Computed values

We ran ωB97M-V//ωB97X-D3(BJ) on the gas-phase dissociative ionization e⁻ + SnH2(thf) → SnH2 + THF⁺ + 2 e⁻ (thf: tetrahydrofuran) (remark: not checked against measurements) and found that its thermochemical threshold energy at 0 K is 9.93 eV.

When a layer of adsorbed NH₂ on Mo/Si-terminated tetragonal MoSi₂(110) (1.25 nm² cell) is calculated with RPBE//rev-vdW-DF2 (remark: not checked against measurements; the surface itself rearranges; at best metastable in rev-vdW-DF2), the mean formation energy per adsorbate (15.2 per nm², against NH3(g) and H2(g)) is 0.71 eV.

When bis(ethylcyclopentadienyl)ruthenium adsorbed on a full inhibitor layer of butylphosphonic acid (bound by BuPO3H2 + OH* → PC4H10O3* + H2O; 0.7 per nm²) on methylated amorphous SiO₂ with 2.8 × 10¹⁴ Si-CH₃/cm² and 1.4 × 10¹⁴ OH/cm² (SiOCH model) (1.45 nm² cell) is calculated with r2SCAN+rVV10 (remark: one patch of a glass that a learned potential made; the slab may have a lower form), the shortest distance from the molecule's Ru to an inhibitor's H is 2.64 Å, the height of the precursor's Ru above the undisturbed layer's top heavy atom is 2.4 Å and the net Bader charge of the adsorbed molecule is 0.05 e.

When the reaction MoCl5 → MoCl4* + Cl* at a full inhibitor layer of 3-hexyne (bound by hexyne → C6H9* + ½ H2; 3.3 per nm²), less one molecule per cell, on clean molybdenum (110) surface (1.54 nm² cell) is calculated with rev-vdW-DF2//r2SCAN+rVV10 (remark: not checked against measurements; other bonds change too), the reaction energy (from the separated reactants to the adsorbed products) is -4.90 eV.

When the second intermediate in the aqueous cleavage of the Ge-F bond of Ge(OH)3-F by H2O2 (keeping its O-O bond) (3 further explicit waters, etchant at 1 mol/L, associative path; at this point: adduct) is calculated with B3LYP-D4/C-PCM, the Ge-F distance (bond to the leaving group) is 1.848 Å.

We ran r²SCAN on a Zn atom (bonded to 4 O; 3.39 Å from the defect) at an O vacancy holding one H (charge +1; as H on metal; the missing O was bonded to 1 Ga and 2 Zn; nearest metals Ga at 1.6 Å, Zn at 2.0 Å, Zn at 2.1 Å, Zn at 3.4 Å and Ga at 3.6 Å) in low-density a-InGaZnO₄ (ρ = 5.24 g/cm³) (remark: such values missed their lab check; a learned potential made the glass) and found that its quadrupole coupling C_Q of ⁶⁷Zn is -17.7 MHz and its field-gradient asymmetry η is 0.72.

We ran transition-state theory on r2SCAN+rVV10 on tris(acetylacetonato)ruthenium adsorbed on a full inhibitor layer of acetic acid (bound by AcOH + NH2* → C2H3O2* + NH3; 4.3 per nm²) on a-Si₃N₄ surface bearing 4.3 NH₂ groups and 4.3 NH groups per nm² (1.16 nm² cell, gas at 10 Pa) (remark: not checked against measurements; crowded by its periodic images; one patch of a glass that a learned potential made; the slab has a lower form; with estimated vibrations) and found that its log10 of the equilibrium fractional coverage by the intact molecule, ignoring reactions (250 °C) is -6.9.

We ran HSE06-D3(BJ)//r2SCAN+rVV10 on the reaction Al(hfac)* + F* + Hhfac(g) → Al(hfac)2* + HF(g) at a top Al atom (originally bonded to 3 O and 3 F) on fluorinated α-Al₂O₃ (0001) surface with an F coverage of 15.3 nm⁻² (1.37 nm² cell) (remark: not checked against measurements; a state may be metastable) and found that its reaction energy of the ligand's uptake is 0.25 eV.